Calculated properties

ωB97M-V with measured sublimation enthalpies gives the reaction Mo((CH3)3CN)2(N(CH3)2)2(g) + Zn(C2H5)2(g) → Mo(s) + Zn(g) + 2 CH3C(CH2)CH3(g) + 2 C2H4(g) + 4 HCN(g) + 6 H2(g) (remark: this method missed its lab check) a reaction enthalpy at 298 K of 7.81 eV. DD-PBE0 on r2SCAN+rVV10 geometries gives a superlattice built from repeated rutile TiO2/SnO2 (001) bilayers (1 and 3 cation planes in turn, stress-free, space group Cmmm) (remark: not checked against measurements) a calculated band gap of 3.90 eV. r2SCAN gives the H–vacancy complex in cubic Pt [Fm-3m] (H next to 3 Pt) (remark: run without spin, though r2SCAN would give the crystal moments; rough, from a coarse k-mesh) a relaxation volume of -3.9 Å³. HSE06 at r2SCAN's lattice predicts that interstitial H next to interstitial O in HfO2 [Pca21] (charge +1, at a 3-fold site of O, C1 symmetry, local vibrational mode: the highest of 4, mainly a stretch of O-H) (remark: the structure may be metastable in r2SCAN) has a harmonic wavenumber of 3701 cm-1. harmonic transition-state theory on rev-vdW-DF2 gives AlH2* → AlH* + H* on W(110) (remark: this method missed its lab check on barriers) a log10 of the forward rate constant in s⁻¹ (200 °C) of 12.6, a log10 of the forward rate constant in s⁻¹ (300 °C) of 12.7, a log10 of the forward rate constant in s⁻¹ (400 °C) of 12.8 and a log10 of the backward rate constant in s⁻¹ (300 °C, per site at unit coverages) of 11.3. rev-vdW-DF2 gives an ordered monolayer of the sulfonic acid C6H6O3S (R-SO3H → RSO3* + H*, R = phenyl, H* on a surface anion) on bare m-WO3(001) surface (1.84 molecules per nm², 1 per cell) (remark: not checked against measurements; protons moved, so the layer isn't quite the equation's product) a reaction energy per molecule (from the uncoated surface and the gas, negative if favourable) of -1.43 eV and a reaction energy per area (from the uncoated surface and the gas, negative if favourable) of -2.6 eV/nm². PBE0-D3(BJ) predicts that the gas-phase reaction CdH2 → CdH + H has a Cd-H distance to the leaving ligand in the reactant of 1.678 Å, a total Wiberg-Mayer bond order to the leaving ligand of 0.51, a relaxed force constant of the bond that breaks of 196 N/m, a Bader charge on the leaving ligand in the reactant of -0.33 e and an electronic dissociation energy to unrelaxed fragments of 306 kJ/mol. HSE06 predicts that a nitrogen–boron defect pair (NO–BSi) in α-quartz SiO2 (charge +1, spin 1/2, about C1 symmetry, nucleus: O with 2 Si at 1.59 to 1.62 Å, 3.57 Å from the atom with the most spin) has an isotropic ¹⁷O hyperfine coupling a of -2.23 MHz, an axial ¹⁷O hyperfine coupling b (A∥ = a + 2b) of -3.15 MHz, a quadrupole coupling eQVzz/h of ¹⁷O of -5.31 MHz, a field-gradient asymmetry η of 0.33, a net spin on the atom (in its Voronoi cell) of 0.015 electrons and a net p spin on the atom (in its PAW sphere) of 0.014 electrons. r2SCAN+rVV10 gives a free-standing (0001) film of 8 cation layers cut from α (corundum, R-3c) Al2O3 (indexed on a 4.8 × 4.8 × 13.0 Å cell, in-plane lattice relaxed, with areas as cut, bare) (remark: not checked against measurements) a spacing between cation layers 1 and 2 (counted from the surface, mean of both faces) of 1.700 Å, a spacing between cation layers 2 and 3 (counted from the surface, mean of both faces) of 2.221 Å, a spacing between cation layers 3 and 4 (counted from the surface, mean of both faces) of 2.168 Å and a spacing between cation layers 4 and 5 (counted from the surface, mean of both faces) of 2.140 Å. r2SCAN+rVV10 gives a wurtzite AlN (0001) slab model (space group P63mc, 2 cation layers, no substrate) (2×2 cell, with 3 × (F⁻ added on the positive face and H⁺ added on the negative face) per 33 Å² cell) (remark: the same calculation in HSE06 missed its lab check; sensitive to the arrangement of H; the k-mesh can miss a band edge) an ionisation energy (from the bulk band edge, polarization's positive face) of 9.32 eV and an ionisation energy (from the bulk band edge, polarization's negative face) of 4.91 eV. r2SCAN gives a free-standing (111) slab, 3.08 nm thick, of cubic Ag [Fm-3m] (13 atomic layers) a density of states at the Fermi level of 0.267 states/(eV atom). r2SCAN predicts that a Zn atom (neighbours O at 1.94, 1.97 and 2.07 Å; H at 1.67 Å; nearest metal Zn at 2.65 Å; 1.67 Å from the defect) at interstitial H (charge 0; as H on metal; nearest metals Zn at 1.7 Å, Zn at 1.7 Å, In at 3.0 Å, Ga at 3.3 Å and Zn at 3.7 Å) in In-Ga-Zn oxide (amorphous, 5:1:6 metal atomic ratio) (remark: a learned potential made the glass; the structure isn't a minimum in HSE06; the isotropic part lacks core polarization; this form is never the stable one in HSE06) has an isotropic ⁶⁷Zn hyperfine coupling of 5.3 MHz, a principal ⁶⁷Zn hyperfine value (smallest in size) of 3.6 MHz, a principal ⁶⁷Zn hyperfine value (middle in size) of -9.4 MHz and a principal ⁶⁷Zn hyperfine value (largest in size) of 21.6 MHz. r2SCAN+rVV10 predicts that atomic H adsorbed on bare TiN(111), ending in Ti (coverage 1.08 per nm²) (remark: this method missed its lab check; the slab's magnetism is unchecked; the slab's magnetism is probably much exaggerated) has an adsorption energy (negative if bound) of -3.70 eV and an adsorption energy (against half a free H2 molecule) of -1.36 eV. PBE0-D3(BJ) predicts that the gas-phase reaction BH2(OMe) → BH + MeOH (remark: not checked against measurements) has a reaction enthalpy at 298 K of 516.5 kJ/mol and a reaction entropy at 298 K and 1 bar of 143 J/(mol K). ωB97M-V/SMD//B3LYP-D4 gives the aqueous cleavage of the Si-Cl bond of Si(SiH3)3-Cl (a cluster model of silicon after a halogen's etch) by HF (3 further explicit waters, etchant at 1 mol/L, associative path) (remark: this method missed its lab check; rough, as its top isn't a saddle; a lower path may exist) a gas-phase electronic part of the Gibbs energy barrier at 25 °C of 246.6 kJ/mol, a continuum solvation part of the Gibbs energy barrier at 25 °C of -238.3 kJ/mol, a zero-point part of the Gibbs energy barrier at 25 °C of 6.3 kJ/mol, a thermal enthalpy part of the Gibbs energy barrier at 25 °C of 2.4 kJ/mol and an entropic (-TΔS) part of the Gibbs energy barrier at 25 °C of 44.2 kJ/mol. r2SCAN gives a hydrogen–silicon defect pair (H(i)–Si(Hf)) in zircon-type HfSiO4 (charge -1, C1 symmetry, local vibrational mode: the 3rd highest of 4, mostly of atoms other than the defect's H and Si, in a phonon gap) (remark: its lab check passed, but had no case like this) an isotope shift of the harmonic wavenumber (³⁰Si in place of ²⁸Si at the defect's Si) of -0.8 cm-1 and an isotope shift of the harmonic wavenumber (¹⁸O in place of ¹⁶O at an O 1.72 Å from the defect's Si) of -28.3 cm-1. RPBE//rev-vdW-DF2 gives CH3C(CH3)NH* dissociation to CH3C(CH3)N* + H* over ε-TaN(10-11) with N termination an activation barrier from the adsorbed reactant of 1.16 eV and an energy of the transition state relative to the gas-phase reactant of -0.40 eV. ωB97M-V//ωB97X-D3(BJ) predicts that gaseous Hf(SH) (name: (sulfanyl)hafnium) (remark: spin-contaminated) has a Hf 5d share of the orbital emptied by vertical ionization of 77 %, a Hf 6s share of the orbital emptied by vertical ionization of 12 %, a share of the orbital emptied by vertical ionization that lies outside the free atoms' occupied shells of 9 % and a root-mean-square radius of the orbital emptied by vertical ionization of 1.5 Å. r2SCAN ΔSCF predicts that an O atom (neighbours Ga at 1.81 Å (which has 4 O), Ga at 1.96 Å (5 O), Ga at 2.07 Å (4 O); 2.69 Å from the defect) at interstitial H (charge -1; as H on metal; nearest metals Ga at 1.5 Å, Ga at 2.9 Å, Ga at 2.9 Å, Ga at 3.0 Å and Ga at 3.3 Å) in non-crystalline Ga2O3 (remark: not checked against measurements; a learned potential made the glass; usually not the lowest form at this charge; without the cell's charged background, about 0.2 eV higher per unit of positive charge) has a core-level O 1s binding-energy shift (relative to its element's mean in the defect-free film) of -0.79 eV. ωB97M-V//r2SCAN+rVV10 gives the etch step (*Si)2SiF2 + HF(g) → (*Si)SiF3 + *SiH (HF breaking the Si-Si back bond; once the site has reacted with 1 HF) on Si(100)(2×1)-H, one H atop each dimer atom (1.18 nm² cell) (remark: not checked against measurements) an adsorption energy before reaction (negative if bound) of -0.28 eV and a reaction energy (from the separated reactants to the product) of -1.32 eV. rev-vdW-DF2 predicts that N2 on Te's site in free-standing monolayer 2H-MoTe2 (remark: such values missed their lab check) has a transition level above valence band (0/-1) of 0.88 eV, a transition level below conduction band (0/-1) of 0.23 eV and a transition level relative to the vacuum level (0/-1) of -4.20 eV. harmonic transition-state theory on rev-vdW-DF2 predicts that the reaction Al(MeCp)I* → AlI* + (MeCp)* on Al/Sc-terminated Al3Sc(111) (remark: this method missed its lab check on barriers; an adsorbate has partly split) has a log10 of the forward rate constant in s⁻¹ (200 °C) of 9.5, a log10 of the forward rate constant in s⁻¹ (300 °C) of 9.9 and a log10 of the forward rate constant in s⁻¹ (400 °C) of 10.2. HSE06 on r2SCAN+rVV10 geometries predicts that cation–anion codoped Pca2₁ ZrO2 (Y on 6.25% of cation sites, F on 3.12% of anion sites) (stress-free, one quasi-random Zr30Y2O62F2 cell, uniform polarization reversal through the tetragonal structure) (remark: not checked against measurements) has a switching barrier of 42.0 meV per formula unit. r2SCAN + Boltzmann transport predicts that Mo/Si-terminated A15 Mo3Si(100) with one adsorbed C atom per cell (95 Å² surface cell) (remark: this method missed its lab check on pure metals) has a diffuseness 1 - p of electron scattering (share of drift momentum lost, 0 if specular) of 0.575, an added resistivity times thickness per surface of a thick film (averaged over current directions) of 11.47 μΩ cm nm, an added resistivity times thickness per surface of a thick film (current along the less resistive of two perpendicular surface axes) of 11.44 μΩ cm nm, an added resistivity times thickness per surface of a thick film (current along the more resistive of two perpendicular surface axes) of 11.50 μΩ cm nm, a diffuse-scattering cross-section per defect of 44.6 Å² and a rise in resistivity times thickness over the clean surface's, scaled to one defect per nm² of 8.90 μΩ cm nm. HSE06 on r2SCAN geometries predicts that an O atom (bonded to 3 In and 1 Ga at 1.95 to 2.48 Å) in amorphous In-Ga-Zn oxide (In:Ga:Zn = 2:2:1) (defect-free, quenched sample 7) (remark: such values missed their lab check; a learned potential made the glass) has a quadrupole coupling C_Q of ¹⁷O of 3.57 MHz. BEEF-vdW on rescaled rev-vdW-DF2 geometries predicts that the S_Si defect 0.6 Å beneath the Co/Si-terminated (100) surface of CoSi (S relaxes off the site) (remark: the same calculation in rev-vdW-DF2 missed its lab check on pure metals) has a segregation energy (from the like site 4.4 Å deep, negative if this site is favored) of -1.65 eV. r2SCAN+rVV10 gives a free-standing (111) film of 5 cation layers cut from monoclinic (P21/c) ZrO2 (with 2 H2O taken up on each face per 49 Å² cell) (remark: not checked against measurements) a mean bond length in cation layer 1 (counted from the surface, mean of both faces) of 2.139 Å, a mean bond length in cation layer 2 (counted from the surface, mean of both faces) of 2.138 Å and a mean bond length in cation layer 3 (counted from the surface, mean of both faces) of 2.141 Å. HSE06-D3(BJ)//r2SCAN+rVV10 gives the reaction Zn (adatom) + Al (top layer) → Zn (top layer) + Al (adatom) (incorporation of an adatom) on clean (11-20)-oriented AlN surface (1.07 nm² cell) (remark: not checked against measurements) an incorporation energy (negative if favourable) of 1.95 eV. PBE0-D3(BJ)//ωB97X-D3(BJ) predicts that the gas-phase dissociative electron attachment e⁻ + SiH2MeCl → SiHMeCl + H⁻ (remark: not checked against measurements) has a thermochemical threshold energy at 0 K of 3.14 eV. harmonic transition-state theory on rev-vdW-DF2 predicts that the reaction CO* → C* + O* on Ru(10-15) precovered with 14.8 O per nm² (1.35 nm² cell) (remark: this method missed its lab check on clean surfaces' barriers; the surface itself rearranges; the layer rearranges into a higher form than its reference, and a lower one may exist; the barrier may be too high, as the path starts above the reactants' lowest state; the search may have missed a lower arrangement of the layer) has a log10 of the backward rate constant in s⁻¹ (300 °C, per site at unit coverages) of 6.0. r2SCAN gives an O atom (neighbours In at 2.10 Å (which has 6 O), In at 2.10 Å (6 O), Zn at 2.14 Å (5 O), In at 2.18 Å (4 O); 2.84 Å from the defect) at an O vacancy holding one H (charge 0; as H on metal; the missing O was bonded to 2 In and 1 Zn; nearest metals In at 2.0 Å, In at 2.0 Å, Zn at 3.0 Å, Zn at 3.3 Å and In at 3.7 Å) in amorphous In-Zn oxide (In:Zn = 2:1) (remark: not checked against measurements; a learned potential made the glass; it may ionize in a larger cell; this form is never the stable one in HSE06) an isotropic ¹⁷O hyperfine coupling of -74.0 MHz, a principal ¹⁷O hyperfine value (smallest in size) of -61.0 MHz, a principal ¹⁷O hyperfine value (middle in size) of -61.0 MHz and a principal ¹⁷O hyperfine value (largest in size) of -99.0 MHz. PBEsol gives ZrO2 with the monoclinic P21/c structure and 6.25% cationic substitution by Si (clamped to the polar phase's (001) plane at -3% biaxial strain, in its own lowest orientation, one quasi-random Zr30Si2O64 cell) (remark: not checked against measurements) a mean static permittivity (at fixed strain) of 20.1, a static permittivity normal to the film (at fixed strain, with its long axis along the film's normal and its twofold axis in the film's plane) of 16.9, a mean optical permittivity of 5.25, a lowest principal static permittivity (at fixed strain) of 16.8, a middle principal static permittivity (at fixed strain) of 21.0 and a highest principal static permittivity (at fixed strain) of 22.4.